{"compound": "α-cristobalite SiO2(101) with 4.9 single silanols per nm²", "system": "band of the O-H stretch of OH bonded to Mg and Si (one mode per cell) at the reacting site after the step O-SiMe3* + MgCp2 → O-Mg(C5H5)* + Si(C5H5)Me3 (earlier: SiMe3(NMe2) binds at O-H and loses NMe2 as HNMe2), 1.6 nm² cell", "method": "r2SCAN+rVV10", "remark": "not checked against measurements; the product may have lower forms", "infrared intensity (per cell, field normal to the surface) [km/mol]": 33}